First-principles data

FeSeS (Pmn21, #31), temperature: 300 K by r²SCAN → median mean free path of heat-carrying phonons 57 nm, median group speed of heat-conducting phonon modes 3.7 km s⁻¹, median phonon lifetime (heat-carrying modes) 15 ps